| Compound | Space group | Method | Remark | Formation energy [eV/atom] | lab value |
|---|---|---|---|---|---|
| rutile NbO₂ | P4₂/mnm, #136 | GGA-PBEsol | doubtful: it includes the strain energy of another functional's geometry | -2.6 | formation enthalpy = -797 kJ/mol (rutile type) |
| W₇Nb | P-4m2, #115 | GGA-PBE | - | 0.1 | - |